Crystal & Symmetry & Functional & Remark & E$_{form}$ [eV per atom] & experimental value \\
\hline
AgAlTiTe$_4$ & #82 & BEEF-vdW & - & -0.4 & - \\
ZrRuSb & #157 & PET-OMat-S (machine-learned potential) & - & -0.5 & - \\
Mo5Cu2 & C2/m & r2SCAN meta-GGA & - & 0.3 & - \\
Cs$_{2}$I$_{6}$U & P-3m1, no. 164 & r2SCAN meta-GGA & - & -1.6 & - \\
NiCo6Ge & P-6m2 & HSE06 hybrid DFT & doubtful: it includes the strain energy of another functional's geometry & 0.0 & - \\
Ba2Zn2Ge & C2/c & HSE06 hybrid DFT & - & -0.3 & - \\
MnCoZrSi$_2$ & #119 & SOGGA & - & -0.8 & - \\
KHgCl$_3$ & #221 & HSE06 hybrid DFT & - & -1.2 & KHgCl3 (phase not stated): formation enthalpy = -671.1 kJ/mol \\
Ru5Ir2Ni & R-3m & MACE-MPA-0 (machine-learned potential) & - & 0.3 & - \\
MgGeP2 & I-42d & GGA-PBEsol & - & -0.3 & - \\
Ca$_3$Au$_2$Hg$_2$Sb$_4$ & #164 & HSE06 hybrid DFT & doubtful: it includes the strain energy of another functional's geometry & -0.7 & - \\
SrGeF & #166 & r2SCAN meta-GGA & - & -2.4 & - \\